At the hybrid DFT (HSE06) level, monoclinic InAg2Sn4 intermetallic in C2/m shows a computed VBM–CBM gap of 0.00 eV. According to DFT-PBEsol, Zr2Ti2Si3GeTe4 in Cc has a computed VBM–CBM gap of 0.00 eV. At the HSE06+D3(BJ) level, C2Cl4N3P in Cmcm shows a computed VBM–CBM gap of 4.85 eV. According to evGW@r2SCAN, RbCaH3 in Pm-3m (+2.4% biaxial strain in the (001) plane) has a computed VBM–CBM gap of 7.27 eV.